Computed values

alpha-aluminium oxide (R-3c), Pb_Al, charge 0, spin 1/2, about C3 symmetry, nucleus: O with 4 Al at 1.81 to 2.01 Å, 4.21 Å from the atom with the most spin, mean of 3 alike
functional: DD-PBE0 on HSE06 geometries
remark: the sign means little, as η is near 1
CQ(¹⁷O): -2.24 MHz

monoclinic HfO2 (P21/c), S on O's site next to Zr on Hf's site, charge +1, spin 1/2, on the O site with 3 Hf at a mean 2.08 Å, about C1 symmetry, nucleus: O with 3 Hf at 2.06 to 2.23 Å and 1 S at 2.35 Å, 2.35 Å from the atom with the most spin
functional: r2SCAN on HSE06 geometries
remark: this charge is never the stable one
CQ(¹⁷O): -3.09 MHz
net unpaired spin inside the atomic Voronoi polyhedron: 0.265 electrons